formula & space group & case & functional & remark & result \\
\hline
adsorbed CH₃CH₂CH on Si-terminated C54-TiSi₂(111) & - & - & rev-vdW-DF2 & this method missed its lab check & formation energy (against CH4(g) and H2(g)) 2.02 eV \\
RuCl₂(OH)⁻ formation by gas-phase elimination of atomic Cl from RuCl₃(OH)⁻ & - & - & ωB97M-V//ωB97X-D3(BJ) & not checked against measurements & dissociation energy at 0 K 3.34 eV \\
bare (110)-oriented tungsten surface & - & W atom (in Cl3W; bonded to 3 Cl, and to 3 W of the surface) of reacted WCl5 (split into Cl3W (on W) and 2 × Cl (on W)), adsorbed at a surface density of 0.88 × 10¹⁴ per cm² & PBEsol ΔSCF on r²SCAN+rVV10 geometries & not checked against measurements; other products may be lower; less sure for a transition metal in a compound & core-level W 4f7/2 binding-energy shift (relative to W bonded to 6 F in gaseous WF6, after adding the adsorbate-free surface's work function) -8.85 eV \\
baddeleyite (zirconia) & - & point defect C(O), charge +2, spin 1, on the O site with 3 Zr at a mean 2.09 Å, about C1 symmetry, nucleus: O with 1 C at 1.32 Å and 2 Zr at 2.19 to 2.23 Å, 1.32 Å from the atom with the most spin & HSE06 & this charge is never the stable one; the ground state is unsure & principal ¹⁷O hyperfine value (smallest in size) 8.41 MHz; principal ¹⁷O hyperfine value (middle in size) -14.6 MHz; principal ¹⁷O hyperfine value (largest in size) -33.7 MHz; core-polarization part of the isotropic ¹⁷O hyperfine coupling 17.1 MHz \\
InGaZnO4 & P2/m & interstitial F next to interstitial H, Ga and Zn ordered in rows, charge 0, C1 symmetry, local vibrational mode: the 2nd highest of 6, a bend or wag of H across its bond to O & RPBE at r²SCAN's lattice & - & harmonic wavenumber (84-site cell, one k-point) 1060 cm-1 \\
P21/c monoclinic phase of ZrO₂ with Sc dopants at 6.25% of cation sites and charge-neutralizing O vacancies at 1.56% of sites & - & epitaxial constraint: polar phase (001), biaxial strain -3%, orientation of lowest energy for this phase, 1 SQS, Zr₃₀Sc₂O₆₃ & r²SCAN+rVV10 & not checked against measurements & shortest edge of the pseudocubic cell 4.908 Å; middle edge of the pseudocubic cell 5.102 Å; longest edge of the pseudocubic cell 5.413 Å \\
gas-phase ion-pair formation e⁻ + SiH(NHtBu)2 → SiH(NHtBu)⁻ + NHtBu⁺ (rearranged) + e⁻ & - & - & PBE0-D3(BJ)//ωB97X-D3(BJ) & not checked against measurements & thermochemical threshold energy at 0 K 7.36 eV \\
organosilicate glass (SiCOH) with CH3/Si = 2/3 (Si₂₇C₁₈O₄₅H₅₄ model) & - & reaction Si-CH3 + HCl → Si-Cl + CH4 of one molecule with one Si-CH3 bond, attack on Si bonded to 3 O and 1 C, cleaving one 1.83 Å bond to C that carries 3 H and 1 Si, at 111°, 111° and 111° to that bond, site chosen for low TS energy & rev-vdW-DF2 on r²SCAN+rVV10 geometries & barely checked against measurements; the glass is a bond-switching model; probably about 0.2 eV too low, to judge by coupled cluster on molecules & transition-state energy (relative to the free gas and the empty glass) 1.40 eV; activation barrier (from the molecule's lowest state beside the bond) 1.54 eV \\
interstitially dissolved N at the [11̄0] symmetric tilt Σ3 (112) grain boundary in CsCl-type NiAl & - & 0.80 nm² per solute atom & PBEsol & not checked against measurements & segregation energy from an interstitial site in bulk NiAl (negative if bound) (most stable site) -0.65 eV \\
gas-phase dissociative electron attachment e⁻ + Ru(EtCp)Me(CO)2 → RuMe(CO)2 + EtCp⁻ & - & - & ωB97M-V//ωB97X-D3(BJ) & not checked against measurements & thermochemical threshold energy at 0 K 2.55 eV \\
free pair of neutral nitrogen and indium atoms & - & lowest state identified, negative values mean the indium end is negative & scalar-relativistic r²SCAN & - & dipole moment (0.45 Å apart) -1.40 D; dipole moment (0.5 Å apart) -1.21 D; dipole moment (0.6 Å apart) -1.35 D; dipole moment (0.7 Å apart) -1.35 D; dipole moment (0.8 Å apart) -1.01 D; dipole moment (0.9 Å apart) -0.41 D \\
hydroxylated MgO(111) surface (13.1 bridging OH per nm²) after adsorption of 4.4 HF per nm² & - & removal of one surface atom as H2O(g), 0.92 nm² slab cell & RPBE//r²SCAN+rVV10 & not checked against measurements; a rebuilt layer, which a real surface needn't reach; an upper bound & removal energy (at the easiest site found, with any ligands taken from the surface) 0.43 eV \\
R-type WS₂/MoS₂ heterobilayer (WS₂ on top) with AbA BcB stacking & - & sites listed from the bottom up, capitals for anions, layers strained to match, external perpendicular electric field D/ε_0, positive pointing up, clamped ions & HSE06 on r²SCAN+rVV10 geometries & not checked against measurements & out-of-plane electronic polarizability per area over ε0 (slope of the potential step against the field) 10.10 Å \\
amorphous ZrO2 between TiN(001) electrodes with 5.2 more O per nm² & - & Zr atom (bonded to 7 O at 1.99 to 2.79 Å; bonded to the added O; 3.6 Å into the amorphous ZrO2 from the electrode's outer plane) at interstitial O (1.7 Å into the amorphous ZrO2 from the electrode's outer plane) in a stack & LAK ΔSCF on r²SCAN geometries & atoms' shifts narrowly missed their lab check; one small model of the interface; includes a wider rearrangement of the stack; atoms move off their sites; the shift's zero is unsure by a few tenths of an eV & core-level Zr 3d binding-energy shift (relative to the mean line 3 to 5.5 Å from the metal in the amorphous ZrO2 without the defect) -0.51 eV \\
Si–N bond-breaking reaction between H₃PO₄ and Si(OH)₃-NH₂ (silicon nitride in the cluster approximation) under aqueous conditions & - & 4 additional explicit H₂O, etchant at 1 mol L⁻¹, associative reaction path & PBE0-D3(BJ)/SMD//B3LYP-D4 & this method missed its lab check & Gibbs energy of the reactant complex relative to the separated reactants (25 °C) -19.6 kJ/mol; Gibbs energy of the first transition state relative to the separated reactants (Si-O forms, 25 °C) -3.2 kJ/mol; Gibbs energy of the intermediate relative to the separated reactants (adduct, 25 °C) -30.2 kJ/mol; Gibbs energy of the second transition state relative to the separated reactants (Si-N breaks, 25 °C) -6.5 kJ/mol; Gibbs energy of the product complex relative to the separated reactants (25 °C) -73.7 kJ/mol \\
gas-phase reaction Hf(NMe2)3(NEt2) → HfH(NMe2)3 + EtN=CHMe & - & - & PBE0-D3(BJ) & not checked against measurements & reaction enthalpy at 298 K 177.9 kJ/mol; reaction entropy at 298 K and 1 bar 186 J/(mol K) \\
a-In-Ga-O (cation ratio In:Ga = 1:5) & - & O atom (neighbours Ga at 1.80 Å (which has 4 O), Ga at 1.80 Å (4 O); 2.68 Å from the defect) at an O vacancy holding one H (charge -1; as H on metal; the missing O was bonded to 3 Ga; nearest metals Ga at 1.6 Å, In at 1.8 Å, Ga at 2.1 Å, Ga at 3.1 Å and Ga at 3.4 Å) & HSE06 ΔSCF on r²SCAN geometries & not checked against measurements; a learned potential made the glass; metals trap two of the electrons, and in HSE06 such forms are almost never as stable as charge +1; without the cell's charged background, about 0.2 eV higher per unit of positive charge & core-level O 1s binding-energy shift (relative to its element's mean in the defect-free film) -0.92 eV \\
reaction of Si(OH)₃-Cl with F⁻ in water that breaks the Si–Cl bond & - & 3 additional explicit H₂O, etchant at 1 mol L⁻¹, associative reaction path & PBE0-D3(BJ)/SMD//B3LYP-D4 & this method missed its lab check & Gibbs energy of the reactant complex relative to the separated reactants (25 °C) 0.3 kJ/mol; Gibbs energy of the first transition state relative to the separated reactants (Si-F forms, 25 °C) 30.2 kJ/mol; Gibbs energy of the intermediate relative to the separated reactants (adduct, 25 °C) -2.6 kJ/mol; Gibbs energy of the second transition state relative to the separated reactants (Si-Cl breaks, 25 °C) 0.2 kJ/mol; Gibbs energy of the product complex relative to the separated reactants (25 °C) -76.0 kJ/mol \\
tetragonal (P42/nmc) HfO2 with Ca on 3.12% of the cation sites and compensating vacancies on 1.56% of the O sites & - & clamped to the polar phase's (111) plane at -3% biaxial strain, in its own lowest orientation, one quasi-random Hf31CaO63 cell & LDA & the same calculation in r2SCAN+rVV10 missed its lab check; the tetragonal cell is distorted, and is tetragonal only on average & energy relative to the polar Pca21 film -27.2 meV per formula unit \\
t-phase Hf₀.₅Zr₀.₅O₂ (P42/nmc) doped with 3.12% Al (cation-site basis) and 1.56% F (anion-site basis) & - & σ = 0, single SQS configuration, Zr₁₆Hf₁₅AlO₆₃F & PBEsol & the same calculation in r2SCAN+rVV10 missed its lab check & energy relative to the polar Pca21 phase 38.0 meV per formula unit \\
pseudomorphic W overlayer on Al(110) & - & - & r²SCAN+rVV10 & this method missed its lab check on wetting & energy per atom to add monolayer 1 from the unstrained bulk metal (negative if it wets) 2.00 eV; energy per atom to add monolayer 2 from the unstrained bulk metal 0.16 eV; energy per atom to add monolayer 3 from the unstrained bulk metal 0.50 eV; change in surface energy from the first monolayer, against the bulk metal 2.85 J/m²; binding energy per atom of the first monolayer against free atoms (positive if bound) 6.35 eV; energy per atom to bury the first monolayer under the substrate's top layer -1.83 eV \\
HfSiO4 & I41/amd & vacancy of Si, charge -3, spin 1/2, about Cs symmetry, nucleus: O with 2 Hf at 2.05 to 2.13 Å and 1 O at 2.22 Å, with the most spin & r²SCAN on HSE06 geometries & this charge is never the stable one; in a test radical the isotropic part was over 25% off the all-electron value & isotropic ¹⁷O hyperfine coupling a -119 MHz; axial ¹⁷O hyperfine coupling b (A∥ = a + 2b) -127 MHz \\
otherwise clean (101̄0)-oriented GaN surface & - & reaction SiH3* + H* → SiH2* + H2(g) (elimination from an adsorbed fragment; the group's H leaves with the other site's H) at two bonded surface atoms (Ga-H and N-SiH3), in-plane supercell area 1.32 nm² & HSE06-D3(BJ)//r²SCAN+rVV10 & not checked against measurements & activation barrier 2.14 eV; reverse barrier (from the adsorbed products) 0.07 eV; overall barrier (largest rise from any state to a later one, desorption included) 2.36 eV \\
solid Cu(C8H15N2)2 (C8H15N2 has SMILES CC[N-]C(C)=CC(C)=NC) & - & molecular crystal, space group P-1, 4 formula units per primitive cell & rev-vdW-DF2 & this method missed its lab check on differences between like compounds; this functional's sublimation energies depend on the pseudopotentials & static sublimation energy (no vibrations) 134.4 kJ/mol; sublimation enthalpy at 298 K (estimated as the static energy minus 2RT) 129.4 kJ/mol; energy to separate the crystal into unrelaxed molecules 137.3 kJ/mol; energy change of a free molecule on relaxing from its shape in the crystal -3.0 kJ/mol \\
aluminum nitride & P6₃mc & IDB* inversion domain boundary on (101̄0), ε∥ = +2% (biaxial, in-plane, tension positive), repeat distance 30 Å & TASK on r²SCAN geometries & not checked against measurements & calculated band gap without the fault 5.700 eV \\
amorphous Ga₂O₃ & - & Ga atom (bonded to 4 O at 1.83 to 1.87 Å) (the 3rd highest in coupling of 3 such), quenched structure 4, no defects & HSE06 on r²SCAN geometries & such values missed their lab check; a learned potential made the glass & quadrupole coupling C_Q of ⁷¹Ga 12.5 MHz \\
copper dialuminide & I4/mcm & point defect Si(Cu) & r2SCAN & - & Bader charge of Si -2.13 e; magnetic moment of Si 0.0 μB; relaxation volume 4.2 Å³; shortest Si-Cu distance 2.35 Å; shortest Si-Al distance 2.64 Å \\
MeCHO adsorbed on Si(100)-(2×1), with one Cl on each dimer atom & - & coverage 0.85 per nm², reacted: its O on 1 Si, 1 of its C on 1 Si, inserted into a surface bond, and in the surface 1 Si-Si bond opened & ωB97M-V//r²SCAN+rVV10 & not checked against measurements; other products may be lower & reactive adsorption energy from the gas (negative if exothermic) -1.29 eV \\
a-SiO₂ & - & one CO2 molecule, bottleneck geometry for a single cell: centre to nearest atom of the empty glass 2.31 Å, ring composition 8 Si and 8 O, shortest guest–glass separation C···O 2.62 Å & r²SCAN+rVV10 & not checked against measurements; a learned potential made the glass & barrier to permeation (highest point of the easiest path through the glass, relative to the free gas) 0.67 eV; barrier to diffusion (highest point of the easiest path through the glass, relative to the lowest site) 1.13 eV; zero-point correction to the barrier to permeation 0.05 eV \\
gaseous AgBr & - & name: silver monobromide & ωB97M-V//ωB97X-D3(BJ) & not checked against measurements & vertical electron affinity 1.33 eV; adiabatic electron affinity 1.44 eV; anion vertical detachment energy 1.54 eV \\
free pair of neutral lithium and beryllium atoms & - & lowest electronic state found, relative to the separated-atom limit & scalar-relativistic Hartree-Fock & not checked against measurements & interaction energy (2 Å apart) 0.552 eV; interaction energy (2.2 Å apart) 0.120 eV \\
a-Si₄O₅N₂ & - & reaction Si-O + NH3 → Si-NH2 + H-O of one molecule with one Si-O bond, one 1.65 Å bond screened for a low transition-state energy, first shell of attacked Si: 2 O and 2 N, of leaving O: 2 Si at 91° from the bond, results at the product geometry & r²SCAN+rVV10 & a learned potential made the glass & distance from the attacked Si to the leaving O 2.60 Å; distance from the attacked Si to the molecule's N 1.71 Å; distance from the molecule's N to the transferred H 3.30 Å; distance from the leaving O to the transferred H 0.97 Å \\